First-principles data

| Compound | Symmetry | System | Theory | Remark | ΔEf [eV] |
|---|---|---|---|---|---|
| Sc₂InAl₃N₆ | P3̄m1 | neutral scandium-on-aluminum antisite defect (Sc_Al) (site 2 of 2), 48-atom cell, μi = μi(pure element) | PET-OMat-S (machine-learned potential) | - | -1.12 |
| BaCu₃S₃ | R3̄ | neutral sulfur-on-copper antisite defect (S_Cu), 28-atom cell, μi = μi(pure element) | DFT (r2SCAN) | - | 2.01 |
| RhPdNi₂Ge₂ | P4mm | neutral palladium-on-germanium antisite defect (Pd_Ge) (next to 4 Ni, 4 Pd and 1 Rh), 24-atom cell, μi = μi(pure element) | SevenNet-l3i5 (machine-learned potential) | - | 2.14 |
| OsGa₂ | Fddd | neutral vacancy on the osmium sublattice (V_Os), 36-atom supercell, Ga-rich conditions | DFT (r2SCAN) | - | 1.30 |
| LiLuPdGe | F4̄3m | neutral vacancy on the palladium sublattice (V_Pd), 32-atom cell, μi = μi(pure element) | DFT (PBEsol) | - | 1.98 |
| Mg₂PdZn₅ | I4/mmm | neutral vacancy on the magnesium sublattice (V_Mg), 32-atom cell, μi = μi(pure element) | hybrid DFT (HSE06) | doubtful: it includes the strain energy of another functional's geometry | 0.75 |
| HfPtTe₄ | P3̄m1 | neutral hafnium-on-tellurium antisite defect (Hf_Te) (next to 3 Hf), 24-atom cell, μi = μi(pure element) | rev-vdW-DF2 | doubtful: it includes the strain energy of another functional's geometry | 3.81 |
| La₂Pd₄Ga₃Si | C222 | neutral vacancy on the gallium sublattice (V_Ga) (5-fold site), 30-atom cell, μi = μi(pure element) | r²SCAN+rVV10 | - | 2.02 |
| MgCrGaS4 | Imma | neutral Mg vacancy, 28-atom cell, from the pure elements | DFT (PBEsol) | - | 4.01 |
| CuNi₅Te₈ | I4̄m2 | neutral nitrogen interstitial defect (Nᵢ), 28-atom cell, μi = μi(pure element) | r²SCAN+rVV10 | - | 2.75 |
| FeCuBi2O6 | R3 | neutral Bi vacancy (site 2 of 2), 40-atom cell, from the pure elements | DFT (PBEsol) | not the ground state; doubtful | 3.60 |
| TlGeVCl₆ | P312 | neutral vanadium self-interstitial, 27-atom cell, μi = μi(pure element) | DFT (PBEsol) | - | 0.66 |
| Ti2Ni-type Hf₂Rh | - | neutral vacancy on the rhodium sublattice (V_Rh), 24-atom supercell, Rh-rich conditions | DFT (PBEsol) | - | 2.94 |
| HfZr2N3 | P-6m2 | neutral N vacancy (site 3 of 3), 48-atom cell, from the pure elements | PET-OMAD-S (machine-learned potential) | - | 3.37 |
| PtAgBi₂O₆ | R3 | neutral vacancy on the oxygen sublattice (V_O) (3-fold site), 30-atom cell, μi = μi(pure element) | DFT (PBEsol) | - | 1.79 |
| NbWIrO₉ | P3 | neutral tungsten self-interstitial (Wᵢ), 36-atom cell, μi = μi(pure element) | DFT (LDA) | doubtful: it includes the strain energy of another functional's geometry | -6.79 |
| Y₂TaPd₉ | P4/mmm | neutral vacancy on the yttrium sublattice (V_Y), 24-atom cell, μi = μi(pure element) | DFT (r2SCAN) | - | 5.19 |
| SrPb2F6 | Immm | neutral Sr interstitial, 36-atom cell, from the pure elements | SevenNet-l3i5 (machine-learned potential) | - | -0.74 |
| Co₂Pd | P6̄2m | neutral vacancy on the palladium sublattice (V_Pd), 36-atom supercell, Pd-rich conditions | MACE-MPA-0 (machine-learned potential) | - | 1.46 |
| ScZn₂ | P6̄2m | neutral vacancy on the zinc sublattice (V_Zn) (next to 6 Sc and 3 Zn), 27-atom supercell, Sc-rich conditions | vdW-DF3-opt2 | doubtful: it includes the strain energy of another functional's geometry | 0.98 |
| La₃Al₄Si₆ | P3̄m1 | neutral vacancy on the lanthanum sublattice (V_La) (12-fold site), 52-atom cell, μi = μi(pure element) | hybrid DFT (HSE06) | doubtful: it includes the strain energy of another functional's geometry | 4.15 |
| LaAuBi | P6₃/mmc | neutral vacancy on the bismuth sublattice (V_Bi), 36-atom cell, μi = μi(pure element) | hybrid DFT (HSE06) | doubtful: it includes the strain energy of another functional's geometry | 3.04 |
| Ti₅Ge₃N | P6₃/mcm | neutral oxygen interstitial defect (Oᵢ), 36-atom cell, μi = μi(pure element) | MACE-MPA-0 (machine-learned potential) | - | -1.58 |
| Ta₄CoSi | I422 | neutral tantalum-on-silicon antisite defect (Ta_Si), 24-atom cell, μi = μi(pure element) | DFT (PBEsol) | - | 4.10 |
| ordered ZnSe₀.₇₅Te₀.₂₅ | Amm2 | neutral zinc-on-tellurium antisite defect (Zn_Te), 32-atom cell, μi = μi(pure element) | DFT (LDA) | doubtful: it includes the strain energy of another functional's geometry | 3.86 |
| In₅Ga₂Te₅Se₂ | P1 | neutral vacancy on the indium sublattice (V_In) (site 2 of 5), 42-atom cell, μi = μi(pure element) | DFT (r2SCAN) | doubtful | 0.13 |
| InGaAl2Sb4 | Amm2 | neutral Ga-on-Al antisite (site 2 of 2), 32-atom cell, from the pure elements | PET-OMat-S (machine-learned potential) | - | 0.02 |
| ZrTi₂AgN | P4/mmm | neutral nitrogen self-interstitial (Nᵢ), 30-atom cell, μi = μi(pure element) | r²SCAN+D3(BJ)-ATM | - | -2.86 |
| Ti5Ru6Sb | Immm | neutral Ru vacancy (next to 6 Ru, 1 Sb and 7 Ti), 24-atom cell, from the pure elements | MACE-MPA-0 (machine-learned potential) | - | 2.18 |
| antifluorite Li2S | Fm-3m | neutral S vacancy, 48-atom cell, S-rich | DFT (LDA) | doubtful: it includes the strain energy of another functional's geometry | 4.94 |
| LiSr2AgO4 | P4/mmm | neutral Li vacancy, 32-atom cell, from the pure elements | hybrid DFT (HSE06) | doubtful: it includes the strain energy of another functional's geometry | 4.70 |
| Li₄Ba₃Bi₄ | C2/m | neutral barium self-interstitial (Baᵢ), 33-atom cell, μi = μi(pure element) | DFT (r2SCAN) | - | 0.72 |